LDA on r2SCAN+rVV10 geometries run on a free-standing (001) film of 6 cation layers cut from polar orthorhombic (Pca21) HfO2, polar axis c, with 1 NH3 taken up on each face per 26 Å² cell, faces named by its polarization as cut (remark: not checked against measurements) finished: parent-crystal ΔE vs. bulk monoclinic (P21/c) = 48.6 meV per cation
one-shot HSE06 on r2SCAN+rVV10 orbitals and geometries run on substrate-free ZrO₂ film 4 cation layers thick, cut parallel to the (110) plane of the non-polar Pbcn crystal, orientation given for a 5.0 × 5.6 × 5.2 Å bulk cell, each surface carrying 3 adsorbed H₂O per 39 Å² (remark: not checked against measurements) finished: parent-crystal ΔE vs. bulk monoclinic (P21/c) = 108.6 meV per cation